Calculated properties

r²SCAN gives rhombohedral Au6Zn (No. 166) a worst-axis ρ_0λ of 9.57 ×10⁻¹⁶ Ω m².

HSE gives Na2Al2O(BO3)2 (P-31c) a calculated smallest direct band-gap energy E_g,dir of 6.14 eV and a calculated band gap including spin-orbit coupling of 6.10 eV.

r²SCAN gives tetragonal HfNi2Sn2 (No. 129) a reflectivity (450 nm) of 49 %, a reflectivity (550 nm) of 55 %, a reflectivity (633 nm) of 54 % and a reflectivity (650 nm) of 55 %.

r²SCAN gives hexagonal InGaO3 (No. 194) a ΔE(VB1–VB2) of 0.02 eV.

r²SCAN predicts that monoclinic LiSr3BiO6 (No. 15) has a m*_h (∥ [101]) of 1.9 mₑ, a m_h* (∥ b) of 2.6 mₑ and a hole mass 18° off [10−1] of 5.6 mₑ.

r²SCAN+U gives cubic Tl2CdMnF6 (No. 225) a highest spin moment in any atom-centred sphere of 4.24 Bohr magnetons.

r²SCAN+U+rVV10 gives orthorhombic NaMnBr2Cl (No. 63) a number of electrons in occupied 3d states per Mn atom of 5.2, an occupied Mn 3d band centre relative to the VBM of -3.10 eV, a number of electrons in occupied 4p states per Br atom of 5.6, an occupied Br 4p band centre relative to the VBM of -1.94 eV, a number of electrons in occupied 3p states per Cl atom of 5.7 and an occupied Cl 3p band centre relative to the VBM of -2.48 eV.

r²SCAN gives cubic Ca16Si17N34 (No. 216) a number of electrons in occupied 3p states per Si atom of 1.1, an occupied Si 3p band center relative to the Fermi level of -4.87 eV, a number of electrons in occupied 2p states per N atom of 4.6 and an occupied N 2p band center relative to the Fermi level of -2.88 eV.

r²SCAN predicts that cubic RhAg7 (No. 225) has an unscreened free-carrier plasma energy ħω_p of 5.22 eV, a −Re(ε)/Im(ε) at a wavelength of 633 nm of 0.97, an opaque-surface solar absorptance α_sol of 29 %, a luminous transmittance T_lum for a 10 nm thin film of 24 % and a mean imaginary part of the interband dielectric function from 800 to 2500 nm of 36.

r²SCAN+U+rVV10 gives LiTlMnCl6 (P312) a Θ_CW of -50 K.

r²SCAN+rVV10 gives monoclinic Ba2CaSnS4 (No. 10) a formation energy relative to the convex hull of 99 meV per atom, a cohesive energy per atom of 4.70 eV per atom, a ρ of 4.16 g cm⁻³ and a ΔH_f (incl. SOC) of -1.897 eV per atom.

r²SCAN+rVV10 predicts that tetragonal C10H6Cl6HgN2 (No. 117) has a CBM effective mass of 2.20 mₑ.